Simulation summary

| Crystal | Symmetry | Method | Shear modulus [GPa] | Modulus of elasticity [GPa] | ν | D_calc [g/cm3] | Bulk modulus under hydrostatic loading [GPa] | Universal anisotropy |
|---|---|---|---|---|---|---|---|---|
| Sr4CaO5 | I4/m | r²SCAN | 62.7 | 155 | 0.23 | 4.73 | 97.0 | 0.03 |
| Ca2PtGa2 | C2/m | r²SCAN | 24.2 | 63.4 | 0.31 | 6.09 | 54.4 | 0.61 |
| CaPd2F8 | C2/m | r²SCAN | 18.5 | 49.0 | 0.33 | 4.29 | 41.3 | 4.5 |
| TiNbCP | P63mc | r²SCAN | 150 | 366 | 0.22 | 5.83 | 215 | 0.28 |